Computed values

gaseous TeO2(OH)2, name: dihydroxodioxotellurium by r2SCAN-D4//ωB97X-D3(BJ) (remark: not checked against measurements) -> vertical ionisation energy (VIE) 11.28 eV, adiabatic IP 10.79 eV, EA (vertical) 1.16 eV, electron affinity (adiabatic) 2.50 eV, vertical electron detachment energy of the anion 3.69 eV